Calculated properties

Au3Cu3Sn2 (No. 38), +1.5% shear strain between [010] and [100] by PET-OMat-S (machine-learned potential) => energy relative to the unstrained cell 0.145 meV/atom, shear stress 0.198 GPa